Simulation summary

Formula; Case; Theory; Remark; Result
gas-phase abstraction Ru(dmbd)(CO)3 + O → Ru(CH3C(CH2)C(CH2)CH2)(CO)3 + OH; dmbd: 2,3-dimethylbutadiene; ωB97M-V//ωB97X-D3(BJ); "this method missed its lab check on activation energies; the saddle lies below the separated products"; ΔH‡(298 K) relative to separated reactants on the triplet surface -67.3 kJ/mol
amorphous SiO2 with 4.1 OH per nm²; "reaction O-H* + O-Mn(C5H5)* → (O)2Mn* + CpH (later ligand exchange; following O-H* + MnCp2 → O-Mn(C5H5)* + CpH; the grafted Mn is bonded to one O and one OH of the surface), 1.45 nm² cell"; r²SCAN+rVV10; one patch of a glass that a learned potential made; "transition-state Bader charge of the reacting O atom -1.49 e; transition-state Bader charge of the reacting H atom 0.43 e; transition-state Bader charge of the reacting Mn atom 1.43 e"
Ge vacancy near the SiO2/Si0.5Ge0.5(001) interface (Si0.5Ge0.5 strained to Si); 2.1 angstroms inside the Si0.5Ge0.5 from interface 1, at a site with 2 Ge and 2 Si bonds; r²SCAN; "one site in one model; the defect moves or rebonds away from this site; the carrier is trapped on other atoms nearby; its rebonding leaves an atom further out short of a bond; the same calculation in HSE06 missed its lab check"; (-1/-2) charge transition level above the VBM of Si0.5Ge0.5 0.33 eV
TiSi2 deposited by thermal ALD (TiCl4 pulse, then SiH4 pulse, then H2 pulse) on Si/Ti-terminated C54-TiSi2(131) (axes a < b < c); doses: 10 Pa for 2 s then 100 Pa for 10 s then 100 Pa for 10 s, with 5 s purges; a mean-field microkinetic model on r²SCAN+rVV10//rev-vdW-DF2 (worse than guessing on published processes); "this model missed its lab check; some by-products' volatility is assumed; saturation is unsure, as dense layers rebuild the surface; no growth of TiSi2; that may be false, as this functional puts deposition too far uphill"; "net GPC (Si, 100 °C) 0.00 atoms/nm²; net GPC (Ti, 100 °C) 0.00 atoms/nm²; net GPC (Si, 200 °C) 0.00 atoms/nm²; net GPC (Ti, 200 °C) 0.00 atoms/nm²; net GPC (Si, 300 °C) 0.00 atoms/nm²; net GPC (Ti, 300 °C) 0.00 atoms/nm²"